Calculations on (CH3)2NNH2(a) → CH3N(CH2)NH2(a) + H(a) on the Mo(110) surface with a preadsorbed bromine density of 5.3 atoms/nm² (supercell area of 1.12 nm²) with RPBE//rev-vdW-DF2 yield a transition-state destabilization relative to the clean surface, both energies referenced to the gas (positive = less stable) of 0.97 eV. Calculations on the reaction O-Si(SiCl3)Cl2* + H2O + NH3 → O-Si(SiCl3)Cl(OH)* + NH3·HCl (co-reactant's ligand exchange; following O-H* + Si2Cl6 → O-Si(SiCl3)Cl2* + HCl; the grafted Si is bonded to one O of the surface; SiCl3 = trichlorosilyl) on α-cristobalite SiO2(101) with 4.9 single silanols per nm² (1.63 nm² cell) with HSE06-D3(BJ)//r2SCAN+rVV10 with a ωB97M-V cluster correction (remark: not checked against measurements) yield an E$_{co}$-ads (both molecules, before reaction), negative if bound of -1.22 eV and an energy of the adsorbed products relative to the separated reactants, prior to desorption of -2.17 eV. Calculations on Ti:Hf$_{0.5}$Zr$_{0.5}$O$_2$ in the non-polar Pbcn phase, 12.5% Ti on cation sites (film constrained in plane to the (001) net of the polar phase, biaxially strained by 0%, own lowest-energy orientation, alloy modeled by one Hf$_{14}$Zr$_{14}$Ti$_4$O$_{64}$ SQS) with r2SCAN+rVV10 yield a mean Bader net atomic charge on titanium of 2.38 e, a mean Bader net atomic charge on hafnium of 2.74 e, a mean Bader net atomic charge on zirconium of 2.71 e and a mean Bader net atomic charge on oxygen of -1.34 e. Calculations on the nearest metal to an H on metal at an O vacancy holding one H (charge +1) in amorphous Ga-Zn oxide (Ga:Zn = 1:2) with r2SCAN ΔSCF (remark: not checked against measurements; a learned potential made the glass; without the cell's charged background, about 0.2 eV higher per unit of positive charge; some sites include a lasting rearrangement of the glass) yield a Ga 2p binding energy minus its mean value in the defect-free film (averaged over 16 Ga sites) of 0.25 eV, a minimum Ga 2p core-level binding-energy shift over 16 Ga sites (relative to the Ga mean in the defect-free film) of -0.12 eV, a Ga 2p core-level shift (CLS) from the mean Ga 2p BE of the defect-free film, maximum across the 16 sites that are Ga of 0.65 eV, a site-averaged gallium 2p core-electron binding energy shift (ΔCEBE) for the 13 sites bonded to 3 oxygen and 1 hydrogen atoms, relative to the gallium mean in the defect-free film of 0.25 eV, a site-averaged gallium 2p core-electron binding energy shift (ΔCEBE) for the 3 sites bonded to 4 oxygen and 1 hydrogen atoms, relative to the gallium mean in the defect-free film of 0.22 eV and a Zn 2p binding energy minus its mean value in the defect-free film (averaged over 5 Zn sites) of 0.27 eV. With B3LYP-D4/C-PCM, we obtain for TS1 of Al-O bond cleavage in the Al2O3 cluster model AlCl2(H2O)-OAl(OH)2(H2O) by H2O2 in water, with the O-O bond of H2O2 retained (3 further explicit waters, etchant at 1 mol/L, a path on which the metal first binds the new group; at this point: Al-O forms and H transfer) a d(Al–O) for the bond to the leaving group of 1.793 Å, an imaginary frequency (absolute value) of 108 1/cm, a length of the forming Al–O bond of 2.587 Å and an entering group–reaction centre–leaving group angle of 80 deg. With RPBE, we obtain for Ag at the coincidence interface of Rh(111) with Al-terminated α-Al2O3(0001) (one solute atom per 0.75 nm², matched at 3:1 surface cells, rotated by 30°, Al2O3 strained by -2.2% and -2.2%) (remark: the same calculation in r2SCAN missed its lab check; an idealized interface, with no sites tried inside the Al2O3; the cell's two interfaces act on each other across the thin layer) a solute-induced change in the work of separation per solute atom in the Rice-Wang model, solute on the Rh side after fracture (negative = embrittling) of -0.64 eV. With ωB97M-V//r2SCAN+rVV10, we obtain for SiH2(NEt2)2 adsorbed on bare β-Ga2O3(010) (coverage 0.49 per nm², reacted: split into SiC8H21N2 (on Ga and O) and H (on Ga), 1 Si-H bond opened) (remark: not checked against measurements; the surface is metastable, as it has a lower form; other products may be lower) a reaction energy for chemisorption from the gas, with reaction at the surface (negative = exothermic) of -4.04 eV. Calculations on O_i near the SiO$_2$/Si$_{0.75}$Ge$_{0.25}$(001) interface, Si$_{0.75}$Ge$_{0.25}$ coherently strained to Si (3.7 Å into the amorphous SiO2 from interface 2, bonded to 1 O + 1 Si at charge 0, bonded to 2 Si at charge -2, Fermi level at the VBM of Si0.75Ge0.25, against O2 molecules) with HSE06 hybrid DFT (remark: one site in one model; the defect moves or rebonds away from this site; not checked against measurements) yield a formation energy (q = -2) of 1.96 eV. With r2SCAN on HSE06 geometries, we obtain for N on O's site next to Y on Hf's site in monoclinic HfO2 (space group P21/c) (charge -1, spin 1/2, on the O site with 4 Hf at a mean 2.20 Å, about C1 symmetry, nucleus: O with 3 Hf at 2.13 to 2.19 Å and 1 Y at 2.24 Å, 2.73 Å from the atom with the most spin) (remark: this charge is never the stable one) a ¹⁷O quadrupolar coupling constant C$_Q$ of 1.46 MHz and an atomic spin population (Voronoi partitioning) of 0.023 electrons. With B3LYP-D4/C-PCM, we obtain for transition state 1 of Si-N bond cleavage in Si(NHSiH$_3$)(OH)$_2$-NHSiH$_3$, modelling silicon nitride, by HF with HCl in water (3 further explicit waters, etchant at 1 mol/L, its parts already together, associative path; at this point: Si-F forms and 3 H transfers) a d(Si–N) for the bond to the leaving group of 1.847 Å, an imaginary frequency (absolute value) of 165 1/cm, a length of the forming Si–F bond of 2.426 Å and an entering group–reaction centre–leaving group angle of 175 deg. Calculations on the Si-N hydrolysis step in acidic wet etching of SiCN (modeled by the SiF$_3$-NHSi(CH$_3$)$_3$ cluster) with aqueous H$_3$O⁺ (associative pathway, 3 additional explicit waters, etchant concentration 1 mol/L) with ωB97M-V/C-PCM//B3LYP-D4 (remark: this method missed its lab check; the change with temperature is unreliable; probably too high, as the hydronium must stay beside the bond; ωB97M-V's Si-N barriers are far below those from measured etch rates) yield a base-10 logarithm of the per-bond Eyring rate in s⁻¹ at 80 °C and an etchant concentration of 1 mol L⁻¹ of 1.4 and a base-10 logarithm of the per-bond Eyring rate in s⁻¹ at 160 °C and an etchant concentration of 1 mol L⁻¹ of 1.6. With rev-vdW-DF2, we obtain for cyclo[CH(SiI)CHCHCHCH]* → cyclo[CH(Si)CHCHCHCH]* + I* on the Si-terminated HfSi(210) surface (b < c < a setting) (remark: not checked against measurements) a reaction energy E$_{rxn}$, non-interacting separate adsorbates of 0.23 eV. Calculations on the adsorbed product of the step N-H* + GaMe3 → N-GaMe2* + CH4 on TiN(111) slab capped by a complete layer of NH in place of the next N plane (surface coverage 1.08 nm⁻²) with r2SCAN on r2SCAN+rVV10 geometries (remark: an idealized termination; the product may have lower forms) yield a work function (WF) of the surface with the adsorbed species of 3.20 eV. Calculations on a substitutional gold impurity at the hafnium site in HZO (HfZrO$_4$) (space group Pc) (polar orthorhombic phase, Hf and Zr in alternate (001) planes, charge -2, spin 1/2, about C1 symmetry, nucleus: O with 1 Hf at 2.14 Å, 2 Zr at 2.15 to 2.23 Å and 1 Au at 2.24 Å, 2.24 Å from the atom with the most spin) with r2SCAN on HSE06 geometries yield a ¹⁷O quadrupolar coupling constant C$_Q$ of -2.02 MHz and an atomic spin population (Voronoi partitioning) of 0.093 electrons. With HISS, we obtain for a near-interface V_O–H defect in the a-Al$_2$O$_3$/β-Ga$_2$O$_3$($\bar{2}$01) stack (within non-crystalline Al$_2$O$_3$, 3.1 Å from interface no. 1) (remark: one site in one model; not checked against measurements) a hydrogen binding energy (positive when bound, relative to the free atom) for a charge-conserving reaction at q = +1 of 4.00 eV. Calculations on a substitutional beryllium impurity at the indium site adjacent to a substitutional magnesium impurity at the indium site in zinc-blende indium phosphide (charge 0, Cs symmetry, local vibrational mode: the 3rd highest of 11 found about its light atoms) with r2SCAN meta-GGA (remark: the defect has a further local mode, which wasn't calculated; further local modes may be missing) yield a harmonic frequency ω of 398 1/cm, a harmonic vibrational frequency (64-site supercell, single k-point) of 396 1/cm and a harmonic frequency with ²⁶Mg replacing ²⁴Mg at the defect's Mg site of 390 1/cm.